Relaxed structures from a DFT study of the gas-phase protolysis W(CH3O)2F4 + CH3OH → W(CH3O)3F3 + HF

They can include metastable forms and fragments. Learned potentials proposed many of the starting structures.

A free molecule (2 C, 4 F, 6 H, 2 O and 1 W atoms, singlet), relaxed in ωB97X-D3(BJ):
15
pbc="F F F"
W -0.683 0.455 0.096
C -0.07 -1.451 2.367
H -0.017 -2.357 1.743
H 0.946 -1.073 2.561
H -0.578 -1.675 3.316
O -0.807 -0.461 1.681
C 0.841 0.937 -2.474
H 0.837 -0.114 -2.804
H 1.805 1.172 -1.995
H 0.674 1.603 -3.333
O -0.199 1.132 -1.54
F 1.131 0.69 0.555
F -2.476 0.267 -0.337
F -1.099 2.104 0.832
F -0.305 -1.229 -0.667

A free molecule (3 C, 3 F, 9 H, 3 O and 1 W atoms, singlet), relaxed in ωB97X-D3(BJ):
19
pbc="F F F"
W 0.417 0.29 -0.224
C -2.17 1.145 -1.611
H -2.473 0.722 -2.581
H -1.691 2.125 -1.762
H -3.058 1.258 -0.97
O -1.263 0.263 -0.987
C 0.305 0.928 2.764
H 1.393 1.088 2.705
H 0.086 0.099 3.454
H -0.189 1.844 3.124
O -0.199 0.606 1.486
C 1.01 -2.673 -0.697
H 1.705 -3.218 -0.039
H 0.163 -3.327 -0.955
H 1.532 -2.357 -1.614
O 0.523 -1.54 -0.013
F 0.444 2.114 -0.72
F 2.131 0.631 0.494
F 1.334 0.002 -1.851

The products' complex (3 C, 4 F, 10 H, 3 O and 1 W atoms, singlet), relaxed in ωB97X-D3(BJ):
21
pbc="F F F"
W 0.525 -0.153 -0.322
C 1.242 -3.034 -1.012
H 1.964 -3.465 -0.302
H 0.519 -3.804 -1.32
H 1.773 -2.638 -1.892
O 0.542 -1.984 -0.373
C -0.016 0.484 2.626
H 1.068 0.42 2.808
H -0.357 1.525 2.731
H -0.558 -0.162 3.332
O -0.297 0.048 1.309
F 1.618 -0.2 -1.854
F 2.139 -0.014 0.647
F -0.83 3.245 0.918
F 0.718 1.771 -0.508
C -2.018 1.077 -1.443
H -1.526 1.973 -1.853
H -2.487 1.332 -0.479
H -2.776 0.707 -2.149
O -1.054 0.063 -1.236
H -0.188 2.81 0.372
